Calculated properties

Formula  Theory  Energy relative to the phase-separated binaries [meV atom⁻¹]
0.66-micrometre layer of Ga3InP4 containing 1 × 10¹⁵ dopant atoms per cubic centimetre  DFT (PBEsol)  21.0
layer of wurtzite-phase GaN 10 micrometres thick containing 6 × 10¹⁵ dopants per cubic centimetre  DFT (PBEsol)  0.0